Calculated properties

LiTaIrAl in F-43m, at 8 GPa by PBEsol → volume 13.7 Å³/atom
MnOsSi4 in P4/mmm, No. 123 by r2SCAN → volume 13.7 Å³/atom
Al5N2P2As in R3m, No. 160 by r2SCAN+rVV10 → volume 16.5 Å³/atom
CsLiNiF6 in P312 by HSE06 → volume 16.6 Å³/atom
MgFe2O3 in C2/m, No. 12, at 1.5 GPa by N12 (remark: not the ground state) → volume 9.1 Å³/atom
ScPt2Ga in P4/mmm by optB88-vdW → volume 16.6 Å³/atom
ScZrRuCo in F-43m, No. 216 by PBEsol → volume 15.8 Å³/atom
Zr2PtS4Se2 in P3m1 by HSE06+D3(BJ) → volume 20.9 Å³/atom
Rh2As in Fm-3m by PET-OMAD-S (machine-learned potential) → volume 15.2 Å³/atom
Cu2HgGeS2Te2 in C2, No. 5, -2% biaxial strain in the (010) plane by PET-OMat-S (machine-learned potential) → volume 24.2 Å³/atom
Cu3AlNi2O6 in C2/m, No. 12 by PET-OMat-S (machine-learned potential) → volume 10.8 Å³/atom
TiSiO4 in F-43m, No. 216, -1.5% biaxial strain in the (001) plane by r2SCAN → volume 20.4 Å³/atom
MgAg2SnSSe3 in Cm, No. 8 by HSE06 → volume 26.7 Å³/atom
Rb2LiSb in F-43m, No. 216 by HSE06 → volume 34.3 Å³/atom
HgMg3Te3Se in R3m by MS0 → volume 32.2 Å³/atom
NbWSe3Te in P3m1, No. 156 by LDA → volume 21.3 Å³/atom